Crystal  System  Theory  Remark  Band center of the majority-spin Ti d impurity band in the conduction band relative to E<sub>VBM</sub> [eV]  Lower band edge of the majority-channel Ti d resonance in the conduction band with respect to the VBM [eV]  top of the spin-majority Ti d-derived band in the CB, measured from the VBM [eV]  Electron filling of the spin-majority Ti d-derived level in the conduction band [%]  Share on Ti of the majority-spin Ti d level in the conduction band [%]
Zn2SnO4 (P4122) with Ti on 6.25% of the Zn sites (1.5×10²¹ cm⁻³)  periodic array of neutral dopants, site beside 6 O, at the undoped r2SCAN lattice, site symmetry 2, no spin-orbit coupling  HSE06 on r2SCAN geometries  not checked against measurements  5.76  5.39  6.05  0.0  64